monoclinic intermetallic Ba₅Pt₅Zn₂ in C2/m by r2SCAN => reflectivity (450 nm) 42 %, reflectivity (550 nm) 43 %, reflectivity (633 nm) 43 %, reflectivity (650 nm) 43 %
Ba4Se3Br in I4/mmm by r2SCAN+rVV10 => reflectivity (450 nm) 13 %, reflectivity (550 nm) 9 %, reflectivity (633 nm) 5 %, reflectivity (650 nm) 5 %
Ca3RhAg2 in Cmmm by r2SCAN => reflectivity (450 nm) 59 %, reflectivity (550 nm) 66 %, reflectivity (633 nm) 70 %, reflectivity (650 nm) 71 %
monoclinic BaPd₂BiAs (barium palladium bismuth arsenide) in P2₁/m by r2SCAN => reflectivity (450 nm) 28 %, reflectivity (550 nm) 43 %, reflectivity (633 nm) 54 %, reflectivity (650 nm) 56 %
monoclinic Mg₂Ir₂Ge (magnesium iridium germanide) in C2/c by r2SCAN => reflectivity (450 nm) 43 %, reflectivity (550 nm) 45 %, reflectivity (633 nm) 45 %, reflectivity (650 nm) 45 %
CsCl-type EuCd by r2SCAN => reflectivity (450 nm) 49 %, reflectivity (550 nm) 44 %, reflectivity (633 nm) 46 %, reflectivity (650 nm) 48 %
orthorhombic intermetallic CaSc₅Zn₆ in Immm by r2SCAN => reflectivity (450 nm) 47 %, reflectivity (550 nm) 47 %, reflectivity (633 nm) 50 %, reflectivity (650 nm) 50 %
tetragonal Mg₄Rh₅Ge (magnesium rhodium germanide) in P4/mmm by r2SCAN => reflectivity (450 nm) 47 %, reflectivity (550 nm) 55 %, reflectivity (633 nm) 56 %, reflectivity (650 nm) 56 %
monoclinic intermetallic Au₇Sn₃ in C2/m by r2SCAN => reflectivity (450 nm) 70 %, reflectivity (550 nm) 74 %, reflectivity (633 nm) 75 %, reflectivity (650 nm) 75 %
hexagonal intermetallic YbMg₂Cu₉ in P6₃/mmc by r2SCAN => reflectivity (450 nm) 62 %, reflectivity (550 nm) 70 %, reflectivity (633 nm) 79 %, reflectivity (650 nm) 80 %
tetragonal intermetallic Mg₃Ga₂Sn in P4/mmm by r2SCAN => reflectivity (450 nm) 76 %, reflectivity (550 nm) 70 %, reflectivity (633 nm) 78 %, reflectivity (650 nm) 76 %
tetragonal intermetallic HfTi₂Ni₉ in P4/mmm by r2SCAN => reflectivity (450 nm) 66 %, reflectivity (550 nm) 65 %, reflectivity (633 nm) 68 %, reflectivity (650 nm) 67 %
monoclinic intermetallic Ca₈PtZn₂ in C2/m by r2SCAN => reflectivity (450 nm) 53 %, reflectivity (550 nm) 59 %, reflectivity (633 nm) 62 %, reflectivity (650 nm) 63 %
orthorhombic intermetallic LaAg₇Al₅ in Imm2 by r2SCAN => reflectivity (450 nm) 59 %, reflectivity (550 nm) 64 %, reflectivity (633 nm) 66 %, reflectivity (650 nm) 66 %
tetragonal intermetallic BaPdGa₃ in I4mm by r2SCAN => reflectivity (450 nm) 52 %, reflectivity (550 nm) 65 %, reflectivity (633 nm) 70 %, reflectivity (650 nm) 72 %
Ba4MgSb3O12 in Im-3m by r2SCAN => reflectivity (450 nm) 10 %, reflectivity (550 nm) 8 %, reflectivity (633 nm) 6 %, reflectivity (650 nm) 5 %